DFT results

With r2SCAN+rVV10 and HSE06, we obtain for RuOF₂ (No. 71) an ε_inf of 13.4, an ionic part of the relative permittivity of 12.1, a refractive index n of 3.66, an optical birefringence of 4.229, a sub-bandgap reflectance of 0.326 and an electronic contribution to the polarizability of 9.16 Å³ per formula unit.
Calculations on Ir₂CaSr₇O₁₂ (No. 155) with PBEsol+U yield an ε_inf of 6.38, an ionic part of the relative permittivity of 9.87, a refractive index n of 2.53, an optical birefringence of 0.131, a sub-bandgap reflectance of 0.187 and an electronic contribution to the polarizability of 48.0 Å³ per formula unit.
Calculations on K₃HSe₂O₈ (No. 15) with DFT (r2SCAN) (remark: has imaginary modes) yield an ε_inf of 2.43, a refractive index n of 1.56, an optical birefringence of 0.031, a sub-bandgap reflectance of 0.048, an electronic contribution to the polarizability of 16.6 Å³ per formula unit and a highest polar LO phonon frequency of 1616 1/cm.
With DFT (r2SCAN), we obtain for ScTaIr2Sb2 (Pmn21) an ε_inf of 15.1, an ionic part of the relative permittivity of 6.26, a refractive index n of 3.88, an optical birefringence of 0.006, a sub-bandgap reflectance of 0.349 and an electronic contribution to the polarizability of 24.0 Å³ per formula unit.
With r2SCAN and HSE06, we obtain for Cr₃AlZn₂S₈ (No. 166) an ε_inf of 6.99, an ionic part of the relative permittivity of 3.27, a refractive index n of 2.64, an optical birefringence of 0.078, a sub-bandgap reflectance of 0.204 and an electronic contribution to the polarizability of 39.8 Å³ per formula unit.
Calculations on Ca2HfZrO6 (P21/c) with DFT (r2SCAN) yield an ε_inf of 4.17, an ionic part of the relative permittivity of 28.6, a refractive index n of 2.04, an optical birefringence of 0.018, a sub-bandgap reflectance of 0.118 and an electronic contribution to the polarizability of 15.7 Å³ per formula unit.
With hybrid DFT (HSE06), we obtain for spinel In₂MgO₄ (No. 227) an ε_inf of 3.50, a refractive index n of 1.87, an optical birefringence of 0.000, a sub-bandgap reflectance of 0.092 and an electronic contribution to the polarizability of 9.72 Å³ per formula unit.
Calculations on SnAg₂BaTe₃S (No. 1) with r2SCAN and r2SCAN+rVV10 yield an ε_inf of 8.61, an ionic part of the relative permittivity of 5.91, a refractive index n of 2.93, an optical birefringence of 0.337, a sub-bandgap reflectance of 0.242 and an electronic contribution to the polarizability of 42.9 Å³ per formula unit.
With DFT (r2SCAN), we obtain for Y₆TeO₁₂ (No. 148) an ε_inf of 3.86, an ionic part of the relative permittivity of 10.2, a refractive index n of 1.96, an optical birefringence of 0.028, a sub-bandgap reflectance of 0.106 and an electronic contribution to the polarizability of 30.1 Å³ per formula unit.
Calculations on TaAg₃Se₃S (No. 160) with r2SCAN and r2SCAN+rVV10 yield an ε_inf of 5.05, an ionic part of the relative permittivity of 0.36, a refractive index n of 2.25, an optical birefringence of 0.028, a sub-bandgap reflectance of 0.147 and an electronic contribution to the polarizability of 31.3 Å³ per formula unit.
With hybrid DFT (HSE06), we obtain for Ba3Lu4O9 (R3) an ε_inf of 3.76, a refractive index n of 1.94, an optical birefringence of 0.028, a sub-bandgap reflectance of 0.102 and an electronic contribution to the polarizability of 29.5 Å³ per formula unit.
Calculations on Cr₂ZnTe₄ (No. 227) with hybrid DFT (HSE06) yield an ε_inf of 11.5, a refractive index n of 3.40, an optical birefringence of 0.000, a sub-bandgap reflectance of 0.297 and an electronic contribution to the polarizability of 33.9 Å³ per formula unit.
With hybrid DFT (HSE06), we obtain for IrK₄O₄ (No. 12) an ε_inf of 3.10, a refractive index n of 1.76, an optical birefringence of 0.264, a sub-bandgap reflectance of 0.076 and an electronic contribution to the polarizability of 16.7 Å³ per formula unit.
With DFT (r2SCAN), we obtain for KBrO3 (R3m) an ε_inf of 2.76, an ionic part of the relative permittivity of 3.52, a refractive index n of 1.66, an optical birefringence of 0.133, a sub-bandgap reflectance of 0.062 and an electronic contribution to the polarizability of 7.46 Å³ per formula unit. In experiments on it, the refractive index is 1.599 (trigonal, at 589 nm, along c).
Calculations on Al₄SrS₇ (No. 31) with hybrid DFT (HSE06) yield an ε_inf of 4.29, a refractive index n of 2.07, an optical birefringence of 0.016, a sub-bandgap reflectance of 0.122 and an electronic contribution to the polarizability of 34.7 Å³ per formula unit.
Calculations on KMoO₆P (No. 70) with DFT (r2SCAN) yield an ε_inf of 2.97, an ionic part of the relative permittivity of 6.52, a refractive index n of 1.72, an optical birefringence of 0.107, a sub-bandgap reflectance of 0.071 and an electronic contribution to the polarizability of 12.6 Å³ per formula unit.